crystal & symmetry & system & method & remark & conduction band minimum below the vacuum level [eV] \\
\hline
Ba2ZnS3 & Pnma & (001)-oriented surface, terminated by Zn over S, from the bulk band edges & r2SCAN+rVV10 & - & 3.23 \\
aluminum titanate & Cmc21 & (100)-oriented surface, terminated by Al2TiO5 over Al2TiO5, from the bulk band edges & r²SCAN & - & 3.40 \\
C4H20MnN4O18V6 & P-1 & (001)-oriented surface, terminated by O (out of V2OH) over V, a half-occupied layer of O, O, OH, OH2, CH, V2H (out of V2OH) and CNH, from the bulk band edges & r2SCAN+U+rVV10 & - & 5.94 \\
CdI2-type cobalt(II) bromide & - & (10-11)-oriented surface, terminated by Br over Co, from the bulk band edges & HSE06 & - & 4.38 \\
Cu3VTe3S & R3m & (11-20) surface, ending in Te (out of CuTe) over Cu (out of CuTe) and CuVTeS, from the bulk band edges & HSE06 & - & 3.59 \\
double perovskite Sr2GdRuO6 & - & (010)-oriented surface, terminated by O over O and Sr, from the bulk band edges & HSE06 & - & 4.06 \\
Cu3VSeS3 & R3m & (0001)-oriented surface, terminated by 3 Cu over SeS3, from the bulk band edges & r²SCAN & - & 4.77 \\
Ho3CuSiS7 & P63 & (11-20)-oriented surface, terminated by Ho (out of HoS) over Ho, S (out of HoS) and S, from the bulk band edges & HSE06 & 4f levels left out & 1.97 \\
barium tungstate & P21/c & (100)-oriented surface, terminated by O over O, O, O and Ba2W2, from the bulk band edges & r²SCAN & - & 3.07 \\
PdU2S4 & Fdd2 & (121)-oriented surface, terminated by U over 3 S, from the bulk band edges & r²SCAN & - & 4.17 \\
half-Heusler TiPtGe & - & (110)-oriented surface, terminated by TiPtGe over TiPtGe, from the bulk band edges & r²SCAN & - & 3.54 \\
alpha-iron tetraphosphide & P21/c & (131)-oriented surface, terminated by 7 P over 5 P, from the bulk band edges & r²SCAN & - & 4.21 \\
BaIn2As2 & P2/m & (001) surface, ending in In over As, from the bulk band edges & HSE06 & - & 2.81 \\
Cs2PoI6 & Fm-3m & (111)-oriented surface, terminated by CsI3 over Po, from the bulk band edges & r2SCAN+rVV10 & - & 4.27 \\
BaAgSF & P4/nmm & (101)-oriented surface, terminated by S over AgF, from the bulk band edges & r²SCAN & - & 3.17 \\
Ba3Ga3N5 & C2/c & (100)-oriented surface, terminated by Ba over Ba and 2 N, from the bulk band edges & HSE06 & - & -0.10 \\